r2SCAN predicts that hexagonal close-packed Lu(0001) surface (10.9 Å thick layer) (remark: doubtful: it includes the strain energy of another functional's geometry) has a surface energy γ of 1.28 J/m^2.
PBE gives the (100) surface of HfZrCu (I4mm) (4.7 Å film) (remark: doubtful: it includes the strain energy of another functional's geometry) a surface energy γ of 2.12 J/m^2.
PBEsol predicts that a P_S center in a sheet of InS (indium sulfide) (with 12.5% phosphorus) has a calculated maximum gap around the Fermi energy of 1.094 eV and a calculated gap between the highest occupied and lowest unoccupied levels of 0.031 eV.
RPBE gives GaInO3 (gallium indium oxide) (R-3) (remark: doubtful: it includes the strain energy of another functional's geometry) an E_f of -1.48 eV atom⁻¹.
PBEsol predicts that Hf2N2O(001) surface (C2/c) (4.8 Å thick layer) has an EA of 2.17 eV.
HSE06 gives intermetallic ThPdSn(110) surface (F-43m) (14.2 Å thick layer) a calculated minimum direct band gap of 0.374 eV.
r2SCAN gives Ti substituting for Nb in TaNbC2 (P4/mmm) (1 in 8) an a-axis lattice constant of 3.158 angstrom, a c of 4.466 angstrom, an average distance from the dopant site to its 6 nearest neighbors of 2.204 angstrom and a ΔV/V (per-atom volumes) of -0.528 %.
PBEsol predicts that the (010) face of TiHf2NbC4 (titanium hafnium niobium carbide) (C2/m) (4.8 Å thick layer) has a surface energy γ of 3.85 J/m^2.
r2SCAN gives an atomically thin sheet of BP (P63/mmc) (3-layer) an ionization potential of 5.34 eV.
HSE06 gives the (110) surface of zinc-blende TiC (F-43m) (10.0 Å film) an ionization potential of 3.98 eV.
PBE+D3(BJ) predicts that a neutral Cd_Zn center in CdHgZnTe3 (cadmium mercury zinc telluride) (P3m1) (-2.4% biaxial strain in the (0001) plane of the ordered structure, 24-atom supercell) has a calculated gap between the highest occupied and lowest unoccupied levels of 0.195 eV.
r2SCAN+D3(BJ) predicts that a neutral B_i center in half-Heusler LaPtBi (24-site supercell) has a M_tot per cell of 1.073 Bohr magnetons and a largest atomic spin magnetic moment of 0.326 Bohr magnetons.
BLYP predicts that intermetallic FeCoPt2(110) surface (Pmmm) (4.3 Å thick layer) (remark: doubtful: it includes the strain energy of another functional's geometry) has a surface energy γ of 1.26 J/m^2.
PET-OMat-S (machine-learned potential) predicts that a Mn_Si center (site 5 of 5) in ordered Si0.5Ge0.5 (P1) (sublattice concentration 1/15) has a substitution energy of 1.75 eV.
PET-OMat-S (machine-learned potential) gives a neutral Va_Ag center (site 2 of 2) in intermetallic LiAg (P3m1) (supercell of 36 atoms, under silver-rich conditions) a defect formation enthalpy ΔH_f of 0.83 eV.
PBEsol gives a neutral C_Sn center in Sn2Si4C3Ge3 (Pmm2) (24-atom cell, chemical potentials of the pure elements) a defect formation enthalpy ΔH_f of 3.55 eV.